Within hybrid DFT (HSE06), NaCuGaBO4 (space group I-4, No. 82) is found to have a formation enthalpy of -1.77 eV per atom. Ca3SeSiC2 (space group Cmmm, No. 65) was studied in hybrid DFT (HSE06), where its formation enthalpy equals -0.24 eV per atom. ordered Cs0.5Rb0.5PF4 (space group C2, No. 5) was studied in DFT (r2SCAN), where its formation enthalpy equals -2.67 eV per atom. Within DFT (LDA), Au3AsSe4 (space group P-43m, No. 215) is found to have a formation enthalpy of 0.22 eV per atom. Within DFT (r2SCAN), Sc4N2O3 (space group C2/m, No. 12) is found to have a formation enthalpy of -2.92 eV per atom. Within MS1, Sc3PS2 (space group Immm, No. 71) is found to have a formation enthalpy of -1.87 eV per atom. Cs2RbInF4 (space group P2/m, No. 10) was studied in hybrid DFT (HSE06), where its formation enthalpy equals -2.39 eV per atom. Within vdW-DF3-opt2, KSePS (space group Cc, No. 9) is found to have a formation enthalpy of -0.69 eV per atom. Ge2BiSbSe6 (space group R3, No. 146) was studied in r²SCAN+rVV10, where its formation enthalpy equals -0.33 eV per atom. AgCd2AlO4 (space group I-42m, No. 121) was studied in DFT (PBEsol), where its formation enthalpy equals -1.43 eV per atom. Within rev-vdW-DF2, Ti2AgB2 (space group Cmmm, No. 65) (remark: doubtful: it includes the strain energy of another functional's geometry) is found to have a formation enthalpy of -0.60 eV per atom. Within SOGGA, NbMo2Cu (space group P4/mmm) is found to have a formation enthalpy of 0.15 eV per atom.